Simulation summary

* ordered Sc0.5In0.5N (I41/amd), point defect Va_N^{0}, 32-atom supercell, referenced to the pure elements: PBEsol E_f 2.29 eV
* VCrBr3Cl3, sheet: MACE-MPA-0 (machine-learned potential) heat of formation -1.17 eV/atom
* hexagonal close-packed silver(10-10) surface, film thickness 14.9 Å: r²SCAN computed energy gap 0.00 eV; vs measured: bulk Ag (Fm-3m): band gap 0 eV (a metal, no gap)
* fergusonite YNbO4 (C2/c), (010) surface, 5.5 Å film: PBE ionization potential 7.05 eV
* HfZr2N3 (Immm), point defect O_N (site 1 of 2), 16.7% O doping: r²SCAN lattice parameter a 3.228 Å, length of lattice vector b 4.561 Å, cell length c 9.708 Å, average distance from the dopant site to its 6 nearest neighbors 2.357 Å, volumetric strain based on volume per atom 0.287 %
* ordered Hf0.5Zr0.5O2(010) surface (P21/m), film thickness 7.2 Å: r²SCAN ionization potential 6.23 eV
* 2H-SnS2 (P-3m1), sheet, 5 layers: PBEsol+D3(BJ) ionization potential 6.58 eV; vs measured: SnS2 (P-3m1): ionisation energy 6.44 eV (single crystal, 300 K, slight surface contamination, possible band bending, XPS)
* Nb2CrMnP2(100) surface (Pmn21), film thickness 7.0 Å: PBEsol surface formation energy 2.78 J m⁻²